Computed values

Within DFT-PBEsol, NaLiAl₂Se₄ (sodium lithium aluminum selenide) (space group C222₁) is found to have an energy of formation of -0.99 eV per atom.
Within DFT-PBEsol, a 2D slab of SnO (tin oxide) (remark: doubtful: it includes the strain energy of another functional's geometry) is found to have an energy of formation of -1.23 eV per atom.
the Au-Cu-Ag compound Au₃Cu₂Ag₃ (space group P4̄m2) was studied in DFT-PBE, where its lattice constant a equals 4.040 Å, its lattice constant c equals 8.080 Å, its density equals 13.12 g/cm³, its mean distance to the nearest neighbour equals 2.851 Å, its shortest distance from Cu to its first shell of neighbours equals 2.848 Å and its longest distance from Cu to its first shell of neighbours equals 2.865 Å.
Within revPBE, a 2D slab of In₂Te₃ (indium telluride) (biaxial strain ε_∥ = +0.75%) is found to have a work function of 5.06 eV.
the Mo-Co-Zn compound MoCoZn₂ (space group P4/mmm) (sheared by +6.75% between the [001] and [110] axes) was studied in DFT-PBE, where its net moment equals 0.42 μB per atom.
Ba2 O8 Si2 Zr1 (space group P4bm) (ε_biax = -1.5% in the (001) plane) was studied in DFT-PBE, where its mean electron mass equals 0.50 electron masses.
Within GFN1-xTB (tight binding), InGaN₂ (indium gallium nitride) (space group P4̄m2) (+3% uniaxial strain parallel to [110]) is found to have an energy relative to the unstrained cell of 3.214 meV/atom and a uniaxial stress, positive in tension of 2.361 GPa.
Within PBE+rVV10L, C1 Hf3 N3 V1 (space group Amm2) is found to have a density of states within about 0.2 eV of the Fermi level of 0.363 states/eV per atom, a spin polarisation near the Fermi level of 11.81 % and a largest spin moment on one atom of 0.972 μB.